C₁₂H₃₄Cl₂N₄O₂P₂Pt (P1̄, #2)
functional: r²SCAN+rVV10
electron effective mass for density of states calculations: 4.3 m_e
effective density of states in the conduction band at 300 K: 2.2e+20 per cm³
splitting between the lowest and second-lowest conduction bands: 0.43 eV
effective hole mass: 27 m_e
valence-band density-of-states effective mass: 13 m_e
effective density of states in the valence band at 300 K: 1.2e+21 per cm³

Li₃SmSb₂ (P3̄m1, #164)
functional: DFT (r2SCAN)
reflectance trough wavelength: 500 nm
reflectance at the dip minimum: 36 %

BaNi₂Sn (R3̄m, #166)
functional: DFT (r2SCAN)
5p orbital population per Sn atom (occupied states): 3.5
occupied Sn 5p band centre relative to EF: -2.96 eV

Y₅Mg₅Fe₄Al₁₂Si₆ (P4/mmm, #123)
functional: DFT (r2SCAN)
density of states at the Fermi level: 0.33 per eV per atom

WPt₁₂Al₃ (P4/mmm, #123)
functional: DFT (r2SCAN)
density of states at the Fermi level: 0.49 per eV per atom

NbCo (Cmcm)
functional: DFT (r2SCAN)
remark: With all its spins parallel, the crystal lies 30 meV per spin above this order in r2SCAN, which is far less than in the model. So its spins don't follow the model, and none of these values can be relied on
⟨μ_spin(Co)⟩ including induced moments: 0.59 Bohr magnetons

GaAl₂P₃ (Cc, #9)
functional: GW (G0W0@r²SCAN)
calculated minimum direct energy gap: 2.94 eV
quasiparticle residue at the top of the valence band: 0.77
QP weight at the CBM: 0.80
calculated Eg (with SOC): 2.58 eV
calculated direct gap Eg,dir with spin-orbit coupling included: 2.94 eV

Y₃Ir₅B₂ (P4/mbm, #127)
functional: DFT (r2SCAN)
perceptual lightness L*: 79
colour parameter a*: 1
yellowness (b*): 9
chroma in the CIE L*a*b* colour space: 9

La2Pd4GaSn3 (P-4m2)
functional: DFT (r2SCAN)
DOS(EF) (with SOC): 0.57 per eV per atom

potassium hexafluorophosphate (R3̄, #148)
functional: DFT (r2SCAN)
first-neighbor distance r(P–F): 1.62 Å
first-neighbor distance r(K–F): 2.85 Å

Y₃Pt₂Si₄ (C2/m, #12)
functional: DFT (r2SCAN)
imaginary part of the interband dielectric function at 3 eV: 9.3
imaginary part of the interband dielectric function at 5 eV: 9.5

wurtzite-stannite Ag₂HgSnS₄
functional: r²SCAN+rVV10
bulk/shear modulus ratio: 4.81
longitudinal speed of sound: 3.64 km s⁻¹
transverse elastic wave velocity vt: 1.47 km s⁻¹
average elastic wave velocity vm: 1.66 km s⁻¹
Debye temperature (ΘD): 171 K
κL,min: 0.44 W/m·K

C₂₆H₂₂Br₂N₂O₄ (P1̄, #2)
functional: r²SCAN+rVV10
hole mass along an axis tilted 6° from [11̄0]: 1.4 m_e
hole mass along an axis tilted 12° from [110]: 24 m_e

V₂WB₆ (P6/mmm, #191)
functional: DFT (r2SCAN)
density of states at the Fermi level: 0.38 per eV per atom

selenium monosulfide (C2, #5)
functional: hybrid DFT (HSE06)
calculated minimum direct energy gap: 2.48 eV
calculated Eg (with SOC): 2.38 eV

CaScZnGa (F4̄3m, #216)
functional: DFT (r2SCAN)
perceptual lightness L*: 77
colour parameter a*: 3
yellowness (b*): -2
chroma in the CIE L*a*b* colour space: 3

Zr₂MnFe (P4/mmm, #123)
functional: DFT (r2SCAN)
bare Drude plasma energy: 5.69 eV
minimum principal-axis bare plasma energy ħω_p,min: 5.55 eV
lowest plasmon energy: 16.61 eV
solar energy absorption of an opaque layer: 42 %
T_lum (film thickness 10 nm): 32 %
width of the hyperbolic frequency range: 0.00 eV

EuRu(PO₄)₂ (C2/m, #12)
functional: DFT (r2SCAN)
magnetic moment: 0.00 μB/atom

Np₂Tc₃Ge₄ (P2₁/c, #14), 237Np Mössbauer spectrum
functional: DFT (r2SCAN)
δIS (Np, rel. to NpAl₂): 7 mm/s

K₃Zn₂O₄ (C2/c, #15)
functional: DFT (r2SCAN)
first-neighbor distance r(Zn–O): 1.93 Å
first-neighbor distance r(K–O): 2.65 Å

ScNb₂Ge₂ (P4/mbm, #127)
functional: DFT (r2SCAN)
absorption cross section per particle volume (C_abs/V) for a small sphere immersed in water, 400 to 700 nm: 12 μm²/μm³
absorption cross section per particle volume (C_abs/V) for a small sphere immersed in water, 700 to 1350 nm: 4.5 μm²/μm³

calcium metaniobate (C2/m, #12)
functional: DFT (r2SCAN)
Vzz at the Ca nucleus: 3.14 ×10²¹ V/m²
EFG asymmetry parameter η at the Ca site: 0.07
abs(CQ) for Ca: 3.09 MHz
highest Ca NQR frequency: 0.662 MHz
Vzz at the Nb nucleus: -4.22 ×10²¹ V/m²
EFG asymmetry parameter η at the Nb site: 0.70

ZnNi₂O₄ (Cm, #8)
functional: r²SCAN+U
effective density of states in the valence band at 300 K: 1.1e+20 per cm³
energy separation to the next valence band of the same spin: 0.00 eV
ΔE to VB top of opposite spin: 0.43 eV

MoNiGa (Imma, #74)
functional: DFT (r2SCAN)
4d orbital population per Mo atom (occupied states): 5.3
occupied Mo 4d band centre relative to EF: -2.40 eV
3d orbital population per Ni atom (occupied states): 8.8
occupied Ni 3d band centre relative to EF: -2.25 eV
4s orbital population per Ga atom (occupied states): 1.0
occupied Ga 4s band centre relative to EF: -8.05 eV

Cr₃NiB₂ (Fmm2, #42)
functional: DFT (r2SCAN)
heat of formation: -0.18 eV/atom

LiPdBr₆ (C2/m, #12)
functional: r²SCAN+rVV10
first-neighbor distance r(Pd–Br): 2.47 Å
nearest-neighbour Br–Br distance: 2.48 Å
first-neighbor distance r(Li–Br): 2.56 Å

LiWMoO₃(PO₄)₂ (Cm, #8)
functional: r²SCAN+U
energy separation to the next valence band of the same spin: 0.92 eV

TaVO4 (P21/c)
functional: r²SCAN+U
dE_g/dP: -8.0 meV/GPa
calculated band gap volume deformation potential: 1.81 eV
calculated derivative of the smallest direct gap with respect to ln V: 0.53 eV
volume scaling exponent of the magnetic moment: 0.27
B: 227 GPa

Zr₄CSb₂N (P3̄m1, #164)
functional: DFT (r2SCAN)
intensity reflection coefficient at 450 nm: 48 %
intensity reflection coefficient at 550 nm: 48 %
intensity reflection coefficient at 633 nm: 54 %
intensity reflection coefficient at 650 nm: 55 %

Fe(NH₃)₂C₂O₄ (C2/c, #15)
functional: hybrid DFT (HSE06)
highest Fe on-site moment magnitude within atom-centered spheres: 3.51 Bohr magnetons

Ba₃Al₂N₄ (C2/c, #15)
functional: DFT (r2SCAN)
electron effective mass for density of states calculations: 1.3 m_e
effective density of states in the conduction band at 300 K: 3.5e+19 per cm³
splitting between the lowest and second-lowest conduction bands: 0.26 eV
effective hole mass: 1.7 m_e
valence-band density-of-states effective mass: 4.6 m_e
effective density of states in the valence band at 300 K: 2.4e+20 per cm³

LaPTe (Pnma, #62)
functional: r²SCAN+rVV10
absorption cross section per particle volume (C_abs/V) for a small sphere immersed in water, 400 to 700 nm: 6.2 μm²/μm³
absorption cross section per particle volume (C_abs/V) for a small sphere immersed in water, 700 to 1350 nm: 2.1 μm²/μm³